{"formula": "bare m-HfO2(-111) surface", "case": "Cl atom (bonded to Al, and to Hf of the surface; one of 2 alike) of intact adsorbed AlCl3, θ = 0.76 nm⁻²", "xc": "r²SCAN ΔSCF on r²SCAN+rVV10 geometries", "remark": "its lab check passed, but had no case like this", "Cl 2p3/2 BE (vs. E_vac of the adsorbate-free surface, one-point calibration to experiment) [eV]": 204.55}